Within ωB97M-V//r2SCAN+rVV10, atomic Cl adsorbed on amorphous SiO2 with 4.1 F per nm² (coverage 0.69 per nm²) (remark: not checked against measurements; one small patch, and a learned potential made the glass; the surface is metastable, as it has a lower form) is found to have an adsorption energy, negative when adsorption is favourable of -0.25 eV and an adsorption energy referenced to half a gas-phase Cl2 molecule of 1.00 eV.
Within r2SCAN + T-matrix and Boltzmann transport, Pt replacing In (Pt_In) in ZnInGaO4 (R3m) (ordered model, q = +1, n_def = 1×10²⁰ cm⁻³, without phonon-carrier scattering) (remark: this method missed its lab check on dopants that give free carriers; the defect's scattering is probably a little low; the real, disordered material conducts heat much less well) is found to have a κ_L (⊥ c, 300 K) of 24.7 W/(m K) and a κ_ph(300 K) along c of 18.5 W/(m K).